First-principles data

Task: estimate the MACE-MPA-0 (machine-learned potential) result for neutral Sb_P in AsIn4PSb2 (P3m1) (32-atom supercell, -0.75% in-plane biaxial strain, (0001)-oriented in the ordered crystal's frame, pure-element reservoirs).
Answer: formation enthalpy 0.35 eV